Calculated properties

CeKCs2Br6 (No. 225) was studied in r2SCAN+U, where its theoretical band gap equals 2.14 eV.
Within r²SCAN, Y4RhSe3 (Cmmm) is found to have a width of hyperbolic range of 0.00 eV and a mean interband ε2 from 800 to 2500 nm of 15.
Ga4Pt3RuY2 (No. 115) was studied in r²SCAN, where its interband ε2 (3 eV) equals 8.4 and its interband ε2 (5 eV) equals 6.5.
Ta2AgF12 (No. 2) was studied in HSE06, where its theoretical band gap equals 3.21 eV.
Ca2SnO4 (Cmce) was studied in r²SCAN, where its mean electron effective mass equals 0.44 m_e.
Within r2SCAN+rVV10, CrS6F2 (No. 12) is found to have an electron mass within layers of 2.4 m_e, an electron density of states mass of 3.3 m_e, an effective density of conduction states at 300 K of 1.5e+20 per cm³, a distance to the next conduction band of its spin of 0.16 eV, a hole mass of 1.9 m_e and a hole mass within layers of 1.4 m_e.
Nb2LaN3 (No. 71) was studied in r²SCAN, where its absorption of a small sphere in water (400 to 700 nm) equals 18 μm²/μm³ and its absorption of a small sphere in water (700 to 1350 nm) equals 6.7 μm²/μm³.
Within r2SCAN+rVV10, TaAuRb2S4 (No. 70) is found to have a volume of 28.5 Å³/atom.
Al2InCsCl8 (No. 148) was studied in r2SCAN+rVV10 shifted to the HSE06 gap, where its onset of direct absorption at 1 per μm equals 5.10 eV, its theoretical onset above band gap equals 0.03 eV, its onset of direct absorption at 10 per μm equals 5.47 eV, its direct absorption at 589 nm equals 0.00 per μm and its efficiency of an ideal solar cell 0.5 μm thick by direct absorption equals 0.0 %.
Within r²SCAN, HfZr2In (P4/mmm) is found to have a permittivity at 633 nm (ε1) of 0.00 and a permittivity at 633 nm (ε2) of 22.
Within r²SCAN, tremolite (Ca2Mg5Si8O24H2) is found to have a bulk modulus of 86 GPa. In the lab, it shows a bulk modulus of 85 GPa (tremolite, single crystal, linear P-V fit, DAC single-crystal XRD).
Within HSE06, Be2Li2S3 (No. 15) is found to have a theoretical band gap of 4.71 eV.
Li4ZnSe3 (Cc) was studied in r²SCAN, where its mean electron effective mass equals 0.33 m_e.
Within HSE06, NaAc2TaO6 (P21/c) is found to have a theoretical band gap of 5.80 eV.
Within r²SCAN, In2Cu2Pd3 (No. 12) is found to have a unscreened plasma energy of free electrons of 7.24 eV, a least unscreened plasma energy over polarisations of 6.56 eV, a plasmonic quality −ε1/ε2 at 633 nm of 0.91, a sunlight absorbed by an opaque piece of 29 %, a daylight through a 10 nm film of 42 % and a width of hyperbolic range of 0.00 eV.
NiPtS4 (C2/m) was studied in r2SCAN+rVV10, where its states at the Fermi level equals 0.24 per eV per atom.